At the GFN1-xTB (tight binding) level, ordered Ga0.75Al0.25As (space group Pm, no. 6) (+4.5% shear strain between [001] and [100]) shows an energy relative to the unstrained cell of 3.379 meV/atom and a shear stress of 1.050 GPa. According to r2SCAN, a two-dimensional (2D) nanosheet of MoSSe (remark: doubtful) has an electron affinity of 4.43 eV. According to SevenNet-l3i5 (machine-learned potential), NaTl-type lithium aluminide (+1.5% biaxial strain in the (001) plane) (remark: without LO-TO splitting) has a highest zone-center phonon frequency of 370 cm-1. According to LDA, HfTaNb2N4 (space group Pmm2) (-1% biaxial strain in the (001) plane) (remark: doubtful) has an energy relative to the unstrained cell of 4.645 meV/atom. According to PBE, Ba3HfZr2O9 (space group Cmmm) (remark: doubtful) has a hole mass (harmonic mean over directions) of 1.190 m_e. At the PBE level, the tantalum iron nickel sulfide Ta2FeNiS2 (space group Pm, no. 6) shows a density of 10.03 g/cm³, a mean distance to the nearest neighbour of 2.338 Å, a lattice constant a of 4.962 Å, a lattice constant b of 3.537 Å, a lattice constant c of 5.103 Å and a β of the conventional cell of 91.39 °. At the PBEsol level, InAlB2Sb4 (space group Cm) (-3% biaxial strain in the (001) plane) (remark: doubtful) shows an energy relative to the unstrained cell of 17.08 meV/atom. According to r²SCAN+rVV10, InGaZnO4 (space group R3m) (-1.6% biaxial strain in the (0001) plane) (remark: doubtful) has a hole mass (harmonic mean over directions) of 1.189 m_e. At the SevenNet-0 (machine-learned potential) level, the magnesium cadmium zinc oxide Mg2Cd3Zn3O8 (space group P3m1, no. 156) (-1.2% biaxial strain in the (11-20) plane) shows a volume of 13.9 Å³/atom. According to PBE, the yttrium manganese oxide YMn2O4 (space group C2/c, no. 15) (+2% biaxial strain in the (001) plane, other dimensions held) (remark: not the ground state) has a net magnetic moment of 1.29 μB/atom. At the rev-vdW-DF2 level, hafnium disilicide (space group I4/mmm, no. 139) shows a formation energy of -0.32 eV/atom. According to vdW-DF-cx, Co2PdNiGe4 (space group Pm) has a density of states within about 0.2 eV of the Fermi level of 0.375 states/eV per atom.